crystal, space group, theory, result
triclinic CaFeV(P2O7)2, P1, r2SCAN+U, Fe 3d orbital occupancy per atom 6.2; mean energy of the filled iron 3d states measured from the valence band edge -3.17 eV; V 3d orbital occupancy per atom 2.9; mean energy of the filled vanadium 3d states measured from the valence band edge -4.56 eV; P 3p orbital occupancy per atom 1.1; mean energy of the filled phosphorus 3p states measured from the valence band edge -7.04 eV
orthorhombic HfCr2CP, Cmcm, r²SCAN, Cr–C nearest-neighbor distance 1.86 angstrom; Cr–P nearest-neighbor distance 2.28 angstrom; Hf–C nearest-neighbor distance 2.46 angstrom
hexagonal K3Li2Ba3Al4O2(BO3)6F, P-62c, r²SCAN, crystallographic density Dx 3.20 g cm⁻³
Cu6GeMoS8, F-43m, r²SCAN, valence-band separation Ev1 − Ev2 0.00 eV